First-principles data

MACE-MPA-0 (machine-learned potential) gives a neutral Ru vacancy (site 1 of 3) in Ti3Ta2NbRu6 [I4mm] (24-atom cell, from the pure elements) a defect formation energy of 2.1 eV.